Simulation summary

* ordered GeI0.5Cl1.5 [Cm]: r2SCAN D_calc 2.91 g/cm^3, decomposition energy (negative if stable) 26 meV atom⁻¹, cohesive energy per atom 2.89 eV per atom
* IrLaSiN [P4/nmm]: r2SCAN D_calc 9.32 g/cm^3, DOS at the Fermi level 0.26 per eV per atom